crystal, symmetry, system, functional, remark, surface energy [J/m²]
Hg2S5Zn3, No. 44, "(100) face, 7.8 Å film", Stillinger-Weber (force field), -, 0.9
Co2NiPt6, No. 69, "(010) face, 5.6 Å film", r²SCAN, -, 1.7
Ag5Se4Sr, No. 71, "(100) face, 4.2 Å film", r²SCAN, -, 0.3
CGaHf2, No. 194, "(11-20) face, 8.1 Å film", PBEsol, -, 2.5
Al2AsB2P3, No. 156, "(11-20) face, 5.3 Å film", PBEsol+D3, doubtful: it includes the strain energy of another functional's geometry, 0.8
Nb4VGa3, I4/mcm, "(101) surface, 6.7 Å film", SevenNet-0 (machine-learned potential), -, 2.1
FeMgSc2, No. 123, "(110) face, 4.4 Å film", r2SCAN+rVV10, "doubtful: the cells may be in different spin or electronic states, so their differences needn't come from the stated change", 1.3
Rh3W, No. 194, "(10-10) face, 14.1 Å film", TM, doubtful: it includes the strain energy of another functional's geometry, 3.0
AuHfPt2, No. 123, "(110) face, 9.7 Å film", r2SCAN+SOC, -, 1.4
Ni2W, No. 191, "(10-10) face, 10.5 Å film", MACE-MPA-0 (machine-learned potential), -, 2.8
BiIrS, No. 29, "(100) face, 6.1 Å film", r2SCAN+rVV10+SOC, doubtful: it includes the strain energy of another functional's geometry, 1.1
HgS3TeZn3, No. 156, "(11-20) face, 8.0 Å film", r²SCAN, -, 0.2